First-principles data

Compound & System & Method & Remark & Result \\
\hline
all-amorphous HfO$_{2}$-on-Al$_{2}$O$_{3}$ stack & O atom (bonded to 3 Al at 1.77 to 1.83 Å; 2.4 Å from the defect's centre; 3.8 Å into the amorphous Al2O3 from the interface) at an O vacancy (charge +2; 3.1 Å into the amorphous Al2O3 from the interface) in a stack & r2SCAN ΔSCF on HSE06 geometries & atoms' shifts narrowly missed their lab check; one small model of the interface; atoms move off their sites; the defect has rebonded away from its first site & O 1s binding energy shift relative to the average inside the defect-free amorphous Al$_{2}$O$_{3}$ 1.26 eV \\
HfO$_{2}$/SiO$_{2}$ gate stack on Si$_{0.5}$Ge$_{0.5}$(001) biaxially strained to Si & Si atom (bonded to 1 P at 2.29 Å and 3 Si at 2.35 to 2.40 Å; bonded to the added P; 1.8 Å into the Si0.5Ge0.5 from the Si0.5Ge0.5/SiO2 interface at the channel's upper face) at a Si dangling bond (backed by one Ge, one O and one Si) with P in place of the Si (charge 0; 0.5 Å into the Si0.5Ge0.5 from the Si0.5Ge0.5/SiO2 interface at the channel's upper face) in a stack & r2SCAN ΔSCF on HSE06 geometries & atoms' shifts narrowly missed their lab check; one small model of the interface; the alloy is an ordered stand-in; the frozen core made Si's shifts 12% too large in test molecules & E$_{B}$(Si 2p) − ⟨E$_{B}$⟩(Si 2p inside defect-free Si$_{0.5}$Ge$_{0.5}$) 0.07 eV \\